According to harmonic transition-state theory on rev-vdW-DF2, the reaction Ti(NH3)CpCl3* → Ti(NH2)CpCl3* + H* on N/Ti-terminated TiN(100) (remark: this method missed its lab check on barriers) has a decadic logarithm of the forward rate coefficient in s⁻¹ at 200 °C of 8.0, a decadic logarithm of the forward rate coefficient in s⁻¹ at 300 °C of 8.7, a decadic logarithm of the forward rate coefficient in s⁻¹ at 400 °C of 9.2 and a log10 k_b (s⁻¹ per site, unit coverages) at 300 °C of 4.6.